Computed values

Task: estimate the r2SCAN result for V_W-mediated Au_W diffusion in W (Im-3m) (path: the lowest for long-range travel) (remark: the same calculation in PBEsol missed its lab check).
Answer: activation volume for migration (positive when the barrier increases with pressure) 1.1 Å^3, lowest slope of migration energy vs. tensile biaxial strain in the (110) plane among hop orientations -89 meV/%, biaxial strain sensitivity of the activation energy for migration, (110) plane, tension positive, signed maximum over orientations 57 meV/%, minimum strain derivative of the migration barrier over orientations, uniaxial stress along [100] (tensile strain positive) -18 meV/% and maximum strain derivative of the migration barrier over orientations, uniaxial stress along [100] (tensile strain positive) 4 meV/%

Q: What does r2SCAN give for V_Nb-mediated Pd_Nb diffusion in body-centered cubic Nb (path: the lowest for long-range travel) (remark: an unconfirmed saddle; the same calculation in PBEsol missed its lab check)?
A: The activation volume for migration (positive when the barrier increases with pressure) is 0.9 Å^3, the lowest slope of migration energy vs. tensile biaxial strain in the (110) plane among hop orientations is -81 meV/%, the biaxial strain sensitivity of the activation energy for migration, (110) plane, tension positive, signed maximum over orientations is 72 meV/% and the strain derivative of the migration barrier for uniaxial stress along [100] (tensile strain positive) is -3 meV/%.

Task: estimate the r2SCAN result for V_In-mediated Be_In diffusion in ZB InP (path: the lowest for long-range travel, charge -4) (remark: the pair may not be bound; this method missed its lab check).
Answer: activation volume for migration (positive when the barrier increases with pressure) 8.8 Å^3, lowest slope of migration energy vs. tensile biaxial strain in the (001) plane among hop orientations -58 meV/%, biaxial strain sensitivity of the activation energy for migration, (001) plane, tension positive, signed maximum over orientations 13 meV/%, minimum strain derivative of the migration barrier over orientations, uniaxial stress along [110] (tensile strain positive) -47 meV/% and maximum strain derivative of the migration barrier over orientations, uniaxial stress along [110] (tensile strain positive) 37 meV/%

Task: estimate the HSE06 result for V_Be-mediated Ni_Be diffusion in wurtzite BeO (path: the lowest for long-range travel within one plane, charge -2) (remark: a rival form or path lies close; not checked against measurements).
Answer: activation volume for migration (positive when the barrier increases with pressure) 1.5 Å^3